Simulation summary

* Co5 Sc1 (space group #191): r2SCAN formation energy relative to the convex hull 41 meV per atom, DOS at E_F 0.78 per eV per atom, γ_band 11.04 mJ/(mol K²)
* I2 Np1 S2 (space group #12): r²SCAN+rVV10 formation energy relative to the convex hull 11 meV per atom
* B2 Bi1 Ca1 O6 (space group #148): r2SCAN formation energy relative to the convex hull 45 meV per atom, cohesive energy of the solid 5.72 eV per atom, formation energy E_f calculated with spin–orbit coupling (SOC) -2.288 eV per atom
* Br2 Cl6 Na1 (space group #15): r²SCAN+rVV10 formation energy relative to the convex hull 85 meV per atom, cohesive energy of the solid 1.85 eV per atom, mass per unit volume 2.40 g cm⁻³
* BaRh2In (space group R-3m): r2SCAN formation energy relative to the convex hull 6 meV per atom
* Na2USnSe4 (space group P2/m): r²SCAN+rVV10 formation energy relative to the convex hull 25 meV per atom
* GaVMoO6 (space group P42nm): r²SCAN+U formation energy relative to the convex hull 18 meV per atom
* Ga1 In10 Sn4 (space group #87): r2SCAN formation energy relative to the convex hull 61 meV per atom
* O16 P4 Sb3 Sn1 (space group #6): r2SCAN formation energy relative to the convex hull 55 meV per atom, cohesive energy of the solid 4.91 eV per atom, formation energy E_f calculated with spin–orbit coupling (SOC) -1.991 eV per atom
* Ac1 Li1 N3 V1 (space group #63): r2SCAN formation energy relative to the convex hull 28 meV per atom
* Ba2 Co1 O6 Sb1 (space group #12): r²SCAN+U formation energy relative to the convex hull 0.0 meV per atom, mass per unit volume 6.62 g cm⁻³, formation energy E_f calculated with spin–orbit coupling (SOC) -2.264 eV per atom
* AuNpI5 (space group C2/c): r²SCAN+rVV10 formation energy relative to the convex hull 86 meV per atom
* CoPdTe6 (space group P-1): r2SCAN formation energy relative to the convex hull 92 meV per atom, cohesive energy of the solid 2.90 eV per atom, DOS at E_F 0.50 per eV per atom, γ_band 9.44 mJ/(mol K²), mass per unit volume 7.47 g cm⁻³, formation energy E_f calculated with spin–orbit coupling (SOC) -0.098 eV per atom
* Gd3MgO (space group Pm-3m): r2SCAN formation energy relative to the convex hull 24 meV per atom, DOS at E_F 0.65 per eV per atom, γ_band 7.70 mJ/(mol K²)
* Rb3BiF7 (space group Cm): r2SCAN formation energy relative to the convex hull 43 meV per atom, cohesive energy of the solid 3.65 eV per atom, mass per unit volume 4.41 g cm⁻³, formation energy E_f calculated with spin–orbit coupling (SOC) -2.625 eV per atom
* Au2 Pd2 V1 (space group #139): r2SCAN formation energy relative to the convex hull 27 meV per atom